Formula  System  Functional  Ionization energy [eV]
molybdenum ditelluride  nanosheet  PBEsol  4.95